* rhombohedral Cl₆InKTiTl (No. 146): LDA (remark: doubtful: it includes the strain energy of another functional's geometry) heat of formation -1.5 eV/atom
* orthorhombic aluminium tetraoxycarbide (Al₄CO₄) (No. 36), Nb at the Al position (NbAl) (site 3 of 3), 12.5% Nb: rev-vdW-DF2 (remark: doubtful: differences from other cells or methods may come from unequal k-meshes, smearings or other settings) largest single-site spin moment (m_max) 1.205 μB
* tetragonal FeNiZr₄ (No. 97), Co at the Ni position (CoNi), 1 in 4: r²SCAN length of lattice vector a 6.302 Å, c lattice constant 5.610 Å, ⟨dNN⟩ (dopant site, 10-fold coordination) 2.721 Å, change in average atomic volume -0.028 %
* hexagonal Ge₄Ni₆Sc (No. 187), Sn at the Ge position (SnGe) (9-fold site), 1 in 12: HSE (remark: doubtful: it includes the strain energy of another functional's geometry) substitution energy 1.0 eV
* monoclinic lanthanum diarsenide (LaAs₂) (No. 14), (010) surface plane, 3.4 Å film: PET-MAD-S 1.6+D3(BJ) (machine-learned potential) surface energy 0.9 J/m2
* tetragonal Ag₃PtZn₄ (No. 123), (110) surface plane, 10.2 Å film: GGA-PBEsol (remark: doubtful) mean density of states in a window of roughly ±0.2 eV centred on EF 0.370 states/eV per atom
* trigonal ordered HfTaS₀.₅Se₃.₅ (No. 156): r²SCAN mean density of states in a window of roughly ±0.4 eV centred on EF 0.344 states/eV per atom
* trigonal Co₃Ni₂Rh (No. 156), (112̄0) surface plane, 5.1 Å film: GGA-PBEsol mean distance to the closest neighbouring atom 2.381 Å, height difference between the highest and lowest nuclei in the film 4.034 Å, shortest interatomic distance 2.338 Å
* triclinic Ge₂I₆Mg (No. 2): r²SCAN+rVV10 length of lattice vector a 4.198 Å, lattice parameter b 8.467 Å, c lattice constant 9.436 Å
* Ti3Pt2Ga (P4/mmm), Hg substituting for Ga, 1 in 4: LDA mean density of states in a window of roughly ±0.4 eV centred on EF 0.998 states/eV per atom
* monoclinic CaO₅TeZn (No. 15), Cd at the Zn position (CdZn), 1 in 4: HSE calculated widest DOS gap near the Fermi level EF 3.704 eV, calculated ε(lowest unoccupied) − ε(highest occupied) 3.704 eV
* Cd4ZnS4Se (Imm2), (100) surface, 8.1 Å film: r²SCAN calculated VBM–CBM gap 2.0 eV
* monoclinic Ca₃Hf₂N₆Ta (No. 12): GGA-PBEsol compression modulus 191 GPa
* tetragonal NbTa₈ (No. 139): r²SCAN mean density of states in a window of roughly ±0.4 eV centred on EF 1.293 states/eV per atom
* Zr4NbAu3 (P4/mmm), Pd substituting for Au (8-fold site), 1 in 12: r²SCAN-L (remark: doubtful: it includes the strain energy of another functional's geometry) substitution energy -0.2 eV
* CoNiB (Fdd2): HSE03 mean density of states in a window of roughly ±0.4 eV centred on EF 0.464 states/eV per atom
* orthorhombic I₃K₂Rb (No. 71), Ba at the K position (BaK), 1 in 10: PET-MAD-S 1.6 (machine-learned potential) substitution energy -0.8 eV
* trigonal As₂C₂Hf₃V (No. 156), neutral vacant Hf site (Va(Hf)) (site 3 of 3), 32-atom cell: r²SCAN+SOC mean density of states in a window of roughly ±0.4 eV centred on EF 0.444 states/eV per atom
* tetragonal MoNbTa₂W₂ (No. 107): r²SCAN crystal density 15.15 g/cm³, mean distance to the closest neighbouring atom 2.789 Å, length of lattice vector a 4.558 Å, c lattice constant 19.38 Å, avg. distance from Ta to its 8 NNs 2.793 Å, avg. distance from Nb to its 8 NNs 2.793 Å
* monoclinic HfMoN₆Ti₄ (No. 12): r²SCAN+rVV10 mean density of states in a window of roughly ±0.4 eV centred on EF 0.387 states/eV per atom
* Fe₂Pt₃V, (110) film, about 8 Å thick ({110} on the underlying tetragonal axes): GGA-PBEsol (remark: doubtful) net spin moment 0.9 μB/atom
* monoclinic ordered Cd₀.₈Hg₀.₂S₀.₈Te₀.₂ (No. 8), (010) surface plane, 6.3 Å film: LDA (remark: doubtful: it includes the strain energy of another functional's geometry) surface energy 0.5 J/m2
* monoclinic Au₆GaMg₅ (No. 12), neutral antisite Ga on the Mg sublattice (GaMg) (next to 8 Au, 2 Ga and 4 Mg), 24-atom cell: PBEsol+SOC (remark: doubtful) mean density of states in a window of roughly ±0.4 eV centred on EF 0.323 states/eV per atom
* tetragonal Ge₂NdRu₂ (No. 139): r²SCAN+rVV10 mean density of states in a window of roughly ±0.2 eV centred on EF 0.456 states/eV per atom
* tetragonal CrIr₆Ti (No. 123), neutral vacant Cr site (VCr), 32-atom cell: r²SCAN mean outward displacement of first-shell atoms from the defect site -0.004 Å, maximum change in position of a host atom 0.035 Å
* monoclinic Ni₃PdPt (No. 12), neutral antisite Pt on the Ni sublattice (PtNi) (next to 5 Ni, 5 Pd and 1 Pt), 30-atom cell, from the pure elements: PET-OMat-S (machine-learned potential) E_form -0.1 eV
* trigonal Ac₂S₂Te (No. 164), (112̄0) surface plane, 7.3 Å film: GGA-PBEsol electron affinity (EA) 2.6 eV
* orthorhombic IrSiTi (No. 62): BEEF-vdW (remark: doubtful: it includes the strain energy of another functional's geometry) heat of formation -1.0 eV/atom
* Ag5F4Br (I4/m), (100) surface, 3.9 Å film: HSEsol VBM depth below vacuum 6.2 eV
* fergusonite gadolinium orthotantalate (No. 15), Pb at the Ta position (PbTa), 1 in 4: GGA-PBEsol length of lattice vector a 7.132 Å, lattice parameter b 11.04 Å, c lattice constant 5.154 Å, ⟨dNN⟩ (dopant site, 4-fold coordination) 2.089 Å, change in average atomic volume 2.126 %
* monoclinic Al₂AsIn₃N₄ (No. 8), Ge at the Al position (GeAl) (next to 1 N), 1 in 6: r²SCAN mean density of states in a window of roughly ±0.4 eV centred on EF 0.063 states/eV per atom
* rhombohedral ordered Sn₀.₅Ge₁.₅O₃ (No. 146): r²SCANh calculated VBM–CBM gap 3.9 eV